First-principles data

[r²SCAN] ThB₂C₂(112) slab [P4/mbm, tetragonal]: specific surface energy = 1.8 J/m^2
[r²SCAN] half-Heusler MnPtSb(111) slab: specific surface energy = 1.1 J/m^2
[r²SCAN] Co4Pt [I4/m], (101) surface: specific surface energy = 2.2 J/m^2
[r2SCAN+rVV10] La₂NiGa(001) slab [P2₁/m, monoclinic], NM calculation: specific surface energy = 1.1 J/m^2
[r²SCAN] Sc₂SeS(02-21) slab [R3m, rhombohedral]: specific surface energy = 1.1 J/m^2
[r²SCAN] Si₂(CN₂)N₂(011) slab [Aea2, orthorhombic] (remark: may be polar): specific surface energy = 1.8 J/m^2
[r²SCAN] Ti₂NbAl(021) slab [Cmcm, orthorhombic]: specific surface energy = 2.3 J/m^2
[r²SCAN] TaMn₂B₄(112) slab [Immm, orthorhombic]: specific surface energy = 2.4 J/m^2